DFT results

Pb4Mg2Se5Te (space group P-3m1); DFT-r2SCAN; m$_{h}$* (harmonic average over directions): 0.174 m_e; polycrystalline shear modulus in the Voigt-Reuss-Hill approximation: 28.98 GPa; isotropic Young's modulus in the Voigt–Reuss–Hill (VRH) scheme: 73.58 GPa; elastic stiffness constant C$_{11}$: 85.28 GPa; elastic stiffness constant C$_{12}$: 33.55 GPa
In$_{2}$CS (space group I$\bar{4}$2d, #122); GLLB-SC; m$_{h}$* (harmonic average over directions): 0.231 m_e
Hg$_{2}$Sn$_{4}$S$_{3}$Te$_{3}$ (space group Pm, #6), at a pressure of 2 GPa; DFT-PBEsol (remark: doubtful: the gap is so narrow that the bands may be inverted); m$_{h}$* (harmonic average over directions): 0.361 m_e
HfO$_{3}$ (space group Cmcm, #63), +1% (010) biaxial strain; rev-vdW-DF2 (remark: doubtful); m$_{h}$* (harmonic average over directions): 3.220 m_e
C$_{6}$H$_{5}$BrN$_{2}$ (space group P$\bar{1}$, #2); r2SCAN+D3(BJ) (remark: doubtful); m$_{h}$* (harmonic average over directions): 4.064 m_e
Na2BeGeSb2 (space group P3m1); DFT-PBEsol (remark: doubtful); m$_{h}$* (harmonic average over directions): 0.473 m_e
Pb3SrTa2Se9 (space group P-3m1); DFT-r2SCAN; m$_{h}$* (harmonic average over directions): 0.712 m_e
cadmium metastannate (space group R32, #155); PBEsol+D3(BJ) (remark: doubtful: the gap is so narrow that the bands may be inverted); m$_{h}$* (harmonic average over directions): 1.581 m_e